Substitutional Co on the In site (Co_In) in indium(III) arsenide was studied in DFT-HSE06 (remark: a further charge may be stable; this method missed its lab check), where its highest stable charge equals 0.00 e and its lowest stable charge equals -1 e.
Substitutional La on the Al site (La_Al) in sapphire (aluminium oxide) was studied in r²SCAN with HSE06 band edges, where its highest stable charge equals 1 e and its lowest stable charge equals 0.00 e.
Within r²SCAN with HSE06 band edges, substitutional W on the Si site (W_Si) in 4H-carborundum (space group P63mc) (Wyckoff 2a site, 4-fold coordinated by C, mean neighbour distance 1.88 Å) is found to have a highest stable charge of 2 e and a lowest stable charge of 0.00 e.
Substitutional Sb on the Y site (Sb_Y) in YAG (yttrium aluminum garnet) (space group Ia-3d) was studied in r²SCAN with HSE06 band edges (remark: a further charge may be stable), where its highest stable charge equals 2 e and its lowest stable charge equals 0.00 e.
An interstitial Cr atom (Cr_i) in gallium(III) nitride was studied in DD-RSH-CAM (remark: a lower state may be missing; a further charge may be stable; this method missed its lab check), where its highest stable charge equals 3 e and its lowest stable charge equals 0.00 e.
Substitutional W on the Y site (W_Y) in YAl3N4 (space group Cm) (alloy with an ordered atomic arrangement) was studied in r²SCAN with HSE06 band edges, where its highest stable charge equals 3 e and its lowest stable charge equals 0.00 e.
A Gd substitutional (Gd_C) in cubic diamond (carbon) was studied in r²SCAN with HSE06 band edges (remark: this method missed its lab check), where its highest stable charge equals 2 e and its lowest stable charge equals -1 e.
Within DD-RSH-CAM, substitutional F on the N site (F_N) in hexagonal boron nitride is found to have a highest stable charge of 2 e and a lowest stable charge of -1 e.
Within DD-RSH-CAM, interstitial Si in cubic Y2O3 (space group Ia-3) (remark: a lower state may be missing; a further charge may be stable; this method missed its lab check) is found to have a highest stable charge of 4 e and a lowest stable charge of -2 e.
Within r²SCAN with HSE06 band edges, substitutional As on the Mg site (As_Mg) in magnesia is found to have a highest stable charge of 3 e and a lowest stable charge of -3 e.
Within DFT-HSE06, an interstitial Cl atom (Cl_i) in orthorhombic tritantalum pentanitride (remark: a lower state may be missing; this method missed its lab check) is found to have a highest stable charge of 1 e and a lowest stable charge of -1 e.
Within r²SCAN with HSE06 band edges, an interstitial H atom (H_i) in gallium(III) arsenide is found to have a highest stable charge of 1 e and a lowest stable charge of -1 e.
Within DFT-HSE06, substitutional Cl on the O site (Cl_O) in zinc(II) oxide (remark: a further charge may be stable; this method missed its lab check) is found to have a highest stable charge of 1 e and a lowest stable charge of 0.00 e.
An interstitial Ta atom (Ta_i) in hafnium zirconate (space group P-1) (alloy with an ordered atomic arrangement) was studied in DD-RSH-CAM (remark: a lower state may be missing; a further charge may be stable; this method missed its lab check), where its highest stable charge equals 5 e and its lowest stable charge equals 0.00 e.
Within r²SCAN+rVV10 with HSE06 band edges, substitutional Zr on the Mo site (Zr_Mo) in hexagonal molybdenum(IV) telluride (remark: a further charge may be stable) is found to have a highest stable charge of 0.00 e and a lowest stable charge of -2 e.
Interstitial Co in zinc-blende GaP (space group F-43m) was studied in r²SCAN with HSE06 band edges (remark: a lower state may be missing), where its highest stable charge equals 1 e and its lowest stable charge equals -1 e.